Q: What does DFT (r2SCAN) give for Ni3Rh4 [Cm, no. 8] (5 GPa)?
A: The magnetic moment per atom is 0.6 μB/atom.

Task: estimate the hybrid DFT (HSE06) result for SSeTe2Zn4 [Aem2, no. 39].
Answer: crystallographic density D_x 5.212 g/cc, average nearest-neighbor distance 2.452 angstrom, unit cell dimension a 8.286 angstrom, lattice constant b 8.281 angstrom and c-axis length 11.66 angstrom